Computed values

Calculations on the complex formed by a substitutional zinc dopant and a substitutional antimony dopant in Si (charge 0, spin 1/2, about Cs symmetry, nucleus: Si with 1 Zn at 2.32 Å and 3 Si at 2.33 to 2.34 Å, 4.01 Å from the atom with the most spin) with DD-PBE0 on HSE06 geometries (remark: probably depends on the cell's size; rough, as it's sensitive to the k-mesh; the isotropic part lacks core polarization) yield an isotropic ²⁹Si hyperfine coupling a of 8.17 MHz and an axial ²⁹Si hyperfine coupling b (A∥ = a + 2b) of -1.20 MHz.